Calculated properties

rev-vdW-DF2 gives the band of the rock of SiH2 bonded to Ge and Si (mixed with the rock of SiH3 bonded to Si; one mode per cell) at the reacting site after the step Si2H6(g) → Si2H5* + H* (at two bonded surface atoms (bare Ge and bare Ge)) on Si(110) slab with H atoms on the remaining surface sites (1.3 nm² cell) (remark: not checked against measurements; the product may have lower forms; less sure, as it couples to atoms that were held) an integrated IR absorption intensity per cell, polarised along the surface normal of 0.6 km/mol.